When a bilayer of SnSSe (Se-Sn-S from the bottom) on GaSe in AbbA CaB stacking (sites lettered from the bottom, anions in capitals, strained to a common lattice) is calculated with HSE06 on r2SCAN+rVV10 geometries (remark: not checked against measurements), the VB maximum position w.r.t. the vacuum above the slab (at 0.21 of the Γ→K segment) is -6.541 eV, the proportion of the valence-band-edge state localised in layer 1 from the bottom is 90 %, the proportion of the valence-band-edge state localised in layer 2 from the bottom is 10 %, the conduction band minimum at M relative to the top vacuum level is -5.232 eV, the layer-resolved CBM weight (layer 1, numbered bottom to top) is 1 % and the layer-resolved CBM weight (layer 2, numbered bottom to top) is 99 %. We ran DD-RSH-CAM on Mo at an interstitial site in Si₂CN₄ (space group Aea2, orthorhombic) (remark: a lower state may be missing; the carriers may be the host's own; a charge may not be stable; a further charge may be stable; this method missed its lab check) and found that its lowest thermodynamically stable charge state is -4 e. We ran r²SCAN on S diffusion along the coincidence interface of Cu(111) with Si-terminated 3C-SiC(111) (matched at 13:9 surface cells, rotated by 13.9°, SiC strained by -1.4% and -1.4%) (remark: this method missed its lab check; an idealized interface) and found that its relative energy of substitutional S, referenced to the most stable S state there is 0.00 eV, its energy of the S–vacancy complex on Cu sites above the most stable S configuration there is 0.75 eV and its energy of the S interstitial/interstitialcy relative to the lowest-energy S configuration there is 1.79 eV. We ran DLPNO-CCSD(T)/CBS//B3LYP-D4 plus ωB97M-V/SMD solvation on Si–P rupture in Si(OH)₃–PH₂ by OH⁻ in aqueous medium (cluster model, Si:P) (3 further explicit waters, etchant at 1 mol/L, associative path) (remark: this method missed its lab check; the change with temperature is unreliable) and found that its log10 of the per-bond transition state theory rate in s⁻¹ at 80 °C in 1 M etchant is 4.2. When the N-S pair (N_C–S_C) in 4H-SiC (in its lowest form at each charge) is calculated with HSE06 (remark: not checked against measurements), the lowest principal value of the elastic dipole tensor for q = +1, E_F = E_VBM (positive = expansive) is 4.1 eV, the P_2 (principal elastic dipole components ordered P_1 ≤ P_2 ≤ P_3, positive = expansive), q = +1, E_F = E_VBM is 13.2 eV and the maximum principal elastic dipole, charge +1, E_F − E_VBM = 0 (positive for expansion) is 21.9 eV. When the band of the antisymmetric Si-C stretch of C bonded to four Si (mixed with the rock of SiH3 bonded to C; the lower in wavenumber of 2 such; 2 modes per cell) at the reacting site after the step Si2H6(g) → SiH3* + SiH3* (at the two atoms of one dimer (bare Si and bare C)) on Si(001)-(2×1):H surface (termination intact outside the sites involved) (2.4 nm² cell) is calculated with r2SCAN+rVV10 (remark: the product may have lower forms; less sure, as it couples to atoms that were held), the lowest harmonic frequency in the band is 524 cm^-1 and the upper end of the band's harmonic frequency range is 539 cm^-1. When the Nb-F pair (Nb_Hf–Fᵢ) in monoclinic HfO₂ (charge +1, spin 1/2, about C1 symmetry, nucleus: Nb with 7 O at 1.90 to 2.28 Å, part of the defect, 3.88 Å from the atom with the most spin) is calculated with DD-PBE0 on HSE06 geometries, the N↑ − N↓ in the atom's Voronoi cell is 0.000 electrons. We ran r²SCAN on a Si₂Ge≡Ge• centre near the SiO₂/relaxed Si₀.₂₅Ge₀.₇₅(001) interface (0.9 Å into the Si0.25Ge0.75 from interface 1, total charge 0, reaction: Ge-H → H in one of that atom's back bonds) (remark: one path at one site in one model; the products have a lower arrangement; only H's modes are counted, with one too many at the saddle; the same calculation in HSE06 missed its lab check) and found that its zero-point energy correction to the forward activation energy, with hydrogen is -0.035 eV, its zero-point energy correction to the forward activation energy, with deuterium is -0.025 eV, its ΔZPE of the reverse barrier with hydrogen is 0.000 eV, its ΔZPE of the reverse barrier with deuterium is 0.000 eV, its ZPE correction to the reaction energy (H) is -0.036 eV and its ΔZPE of reaction for D is -0.025 eV. We ran rev-vdW-DF2 on the reaction Co(iPr-amd)2* → Co(CH3CH(CH3)NC(CH3)NC(CH3)CH3)(iPr-amd)* + H* on Co/Si-terminated CoSi(100) precovered with 5.1 Cl per nm² (1.56 nm² cell, iPr-amd: N,N'-diisopropylacetamidinate) (remark: this method missed its lab check on clean surfaces' barriers; includes a transfer of charge that depends on the cell, and is probably overstated) and found that its activation energy from the adsorbed reactant is 1.06 eV. We ran rev-vdW-DF2 on an adlayer of dmap on Ni/Si-terminated NiSi(010) (axes b < a < c) (1.73 nm² cell, dmap: 1-dimethylamino-2-propoxide) (remark: not checked against measurements) and found that its ⟨ΔE_f⟩ per adsorbate at 4.0 nm⁻² vs. CH₄(g), H₂O(g), NH₃(g), H₂(g) is 3.39 eV. When randomly placed Co atoms on Cu sites in Cu (space group Fm-3m, cubic) (12.0 per 100 lattice sites, begun with parallel moments) is calculated with PBEsol (remark: from only two cells), the g(E_F), electronic density of states per atom at the Fermi level is 0.56 states/(eV atom). We ran HSE06 ΔSCF on r2SCAN geometries on a Zn atom (neighbours O at 1.98, 2.00, 2.02 and 2.02 Å; nearest metal Zn at 2.91 Å) in amorphous 1:1:2 indium-gallium-zinc oxide (defect-free, quenched sample 8) (remark: not checked against measurements; a learned potential made the glass) and found that its Zn 2p XPS binding energy shift vs. the mean over Zn atoms in the defect-free film is 0.40 eV.